ZnCdSrP2 (P2_1/m)
functional: DFT (r2SCAN)
highest hole effective mass in any crystal direction: 0.80 mₑ
splitting between the top two valence bands at the VBM: 0.05 eV
minimum energy separation to the next conduction band for states near the CBM: 0.45 eV
smallest separation ΔE_min to the next band for near-edge hole states: 0.02 eV
magnitude of the exchange splitting of the conduction band edge: 0.00 eV
energy separation between the VBM and the opposite-spin valence band edge: 0.00 eV

ScAuO2 (R-3m)
functional: DFT (r2SCAN)
highest hole effective mass in any crystal direction: 1.70 mₑ
splitting between the top two valence bands at the VBM: 1.47 eV
minimum energy separation to the next conduction band for states near the CBM: 1.18 eV
smallest separation ΔE_min to the next band for near-edge hole states: 1.37 eV
magnitude of the exchange splitting of the conduction band edge: 0.00 eV
energy separation between the VBM and the opposite-spin valence band edge: 0.00 eV